{"formula": "Ti4SnN2O", "sg": "P-6m2", "xc": "WC", "density of states within about 0.2 eV of the Fermi level [states/eV per atom]": 0.536}
{"formula": "hexagonal Ti3ZnGa3Ge2", "sg": "P-62m", "case": "lattice parameters set to Sc3ZnGa3Ge2 values", "xc": "AM05", "density of states within about 0.2 eV of the Fermi level [states/eV per atom]": 0.806}
{"formula": "Ga3SbNAs3", "sg": "Pmm2", "case": "on the lattice of Ga3AlNAs3", "xc": "MS-PBEl", "density of states within about 0.2 eV of the Fermi level [states/eV per atom]": 0.413}
{"formula": "LaAgTe", "sg": "P4/nmm", "xc": "HISS", "density of states within about 0.2 eV of the Fermi level [states/eV per atom]": 0.209}
{"formula": "monoclinic Ta3NbC2", "sg": "Pm", "xc": "rev-vdW-DF2", "density of states within about 0.2 eV of the Fermi level [states/eV per atom]": 0.264}
{"formula": "trigonal TiPt2Se6", "sg": "P-3m1", "case": "at a pressure of 2 GPa", "xc": "r2SCAN meta-GGA", "density of states within about 0.2 eV of the Fermi level [states/eV per atom]": 0.226}
{"formula": "tetragonal TbRu2B2", "sg": "I4/mmm", "case": "under uniaxial strain of -1% in the [110] direction", "xc": "PBEsol+SOC", "density of states within about 0.2 eV of the Fermi level [states/eV per atom]": 1.688, "largest spin moment on one atom [μB]": 5.757, "largest orbital moment on one atom, in size [μB]": 1.481}
{"formula": "orthorhombic PtNiSi2", "sg": "Pmc2_1", "xc": "WC", "density of states within about 0.2 eV of the Fermi level [states/eV per atom]": 0.239}
{"formula": "TaAgAl", "sg": "I4mm", "case": "on the lattice of TaPtAl", "xc": "SOGGA", "density of states within about 0.2 eV of the Fermi level [states/eV per atom]": 0.446, "mean Fermi velocity [10⁵ m/s]": 4.525, "Drude plasma energy (mean over directions) [eV]": 4.255, "Drude plasma energy (in the basal plane) [eV]": 4.764, "Drude plasma energy (along c) [eV]": 2.988, "resistivity times mean free path, ρλ (mean over directions) [10⁻¹⁶ Ω m²]": 13.87}
{"formula": "tetragonal Cd4SeTe3", "sg": "P4/mmm", "xc": "r2SCAN meta-GGA", "density of states within about 0.2 eV of the Fermi level [states/eV per atom]": 0.324}
{"formula": "tetragonal Zr3Au2Ga", "sg": "P4/mmm", "xc": "r2SCAN meta-GGA", "density of states within about 0.2 eV of the Fermi level [states/eV per atom]": 0.799, "Drude plasma energy (mean over directions) [eV]": 5.276, "Drude plasma energy (in the basal plane) [eV]": 6.060, "Drude plasma energy (along c) [eV]": 3.170, "resistivity times mean free path, ρλ (mean over directions) [10⁻¹⁶ Ω m²]": 10.05, "resistivity times mean free path, ρλ (in the basal plane) [10⁻¹⁶ Ω m²]": 7.429}
{"formula": "orthorhombic In3Al", "sg": "Cmmm", "xc": "r2SCAN+SOC", "density of states within about 0.2 eV of the Fermi level [states/eV per atom]": 0.424}
{"formula": "Y2ScGaN", "sg": "P4/mmm", "xc": "DFT (PBEsol)", "density of states within about 0.2 eV of the Fermi level [states/eV per atom]": 0.419, "shear modulus (Hill average) [GPa]": 75.18, "Young's modulus (Hill average) [GPa]": 181.3, "elastic constant C11 [GPa]": 221.8, "elastic constant C12 [GPa]": 32.63, "elastic constant C13 [GPa]": 50.57}
{"formula": "LaMg4Ge3", "sg": "P4/mmm", "case": "on the lattice of SrMg4Ge3", "xc": "r2SCAN meta-GGA", "density of states within about 0.2 eV of the Fermi level [states/eV per atom]": 0.323}
{"formula": "hcp elemental ruthenium", "case": "under uniaxial strain of +1.5% in the [11-20] direction", "xc": "HSE06 hybrid DFT", "density of states within about 0.2 eV of the Fermi level [states/eV per atom]": 0.628, "mean Fermi velocity [10⁵ m/s]": 8.144, "energy relative to the unstrained cell [meV/atom]": 5.456, "uniaxial stress, positive in tension [GPa]": 8.430}
{"formula": "tetragonal Zn2AuCu", "sg": "P4/mmm", "xc": "DFT-LDA", "density of states within about 0.2 eV of the Fermi level [states/eV per atom]": 0.237, "mean Fermi velocity [10⁵ m/s]": 12.35}